Computed values

Calculations on a (11-20)-oriented trigonal CdZn2Se2Te surface (P3m1) (6.3 Å thick film) with r²SCAN yield a calculated E_gap of 2.13 eV.